DFT results

Q: What does r2SCAN+rVV10 give for MoP(0001)/trigonal SiO2(10-10)?
A: The shortest distance across is 1.96 Å.

Task: estimate the r2SCAN+rVV10 with HSE06 band edges result for Ti3Al(0001)/Ba2TiSi2O8(100) (remark: this method failed a lab check: a barrier's change between two metals on one substrate).
Answer: electron barrier 1.14 eV and hole barrier 4.72 eV

Q: What does r2SCAN with HSE06 band edges give for the RhSn2/InAlP2(110) metal-semiconductor junction (remark: this method failed its lab check)?
A: The electron barrier is 1.12 eV and the hole barrier is 1.11 eV.

Task: estimate the r²SCAN result for Te_Si substitutional impurity at the NiSi(001)∥Si(001) interface (areal density 1.12 × 10¹⁴ cm⁻²) (remark: a nearly equal site gives another shift; the contact is strongly strained; an idealized interface; this method failed its lab check).
Answer: energy relative to the main interface site (in place of Si, in the interior of Si) 2.27 eV, energy relative to the main interface site (in place of Si, in the seventh atomic layer of Si) 2.04 eV, energy relative to the main interface site (in place of Si, in the third atomic layer of Si) 0.65 eV, energy relative to the main interface site (in place of Si, in the second atomic layer of Si) 0.04 eV, energy relative to the main interface site (in place of Si, in the first atomic layer of Si) 0.00 eV and energy relative to the main interface site (in place of Si, in the second atomic layer of NiSi) 0.19 eV